DFT results

We ran HSE06-D3(BJ)//r²SCAN+rVV10 on the reaction Mg-O-H* + TiCl4 → Mg-O-TiCl3* + HCl (next cycle's ligand exchange; following O-H* + MgCp2 → O-Mg(C5H5)* + CpH and then O-Mg(C5H5)* + H2O → O-Mg(OH)* + CpH; the grafted Mg is bonded to two O and one OH of the surface) on OH-terminated α-cristobalite SiO2(101) with 4.9 OH nm⁻² as single silanols (1.63 nm² cell) (remark: not checked against measurements; includes a rearrangement of the surface; other bonds change too; the reference surface relaxed to a lower form; the starting fragment isn't quite the equation's) and found that its adsorption energy before reaction (negative if bound) is -1.45 eV.